First-principles data

formula	space group	case	functional	remark	result
VS<sub>2</sub>	R-3m	under biaxial strain of -1.6% in the (0001) plane	LDA	-	density of states within about 0.2 eV of the Fermi level 0.696 states/eV per atom; mean Fermi velocity 3.256 10⁵ m/s; energy relative to the unstrained cell 5.661 meV/atom; mean in-plane stress, positive in tension -3.737 GPa
HgZn3S3Te	R3m	-0.8% uniaxial strain along [1-100]	PET-MAD-S 1.6+D3(BJ) (machine-learned potential)	without LO-TO splitting	highest zone-center phonon 328 cm⁻¹